First-principles data

## ordered Ge0.5Si2.5C (Pmm2), +1.2% [100] uniaxial strain
GFN1-xTB (tight binding) results
volume: 16.2 Å³ per atom

## In4Ga2P3As3 (P3m1), at 4 GPa
HSE06 results
calculated energy gap: 1.04 eV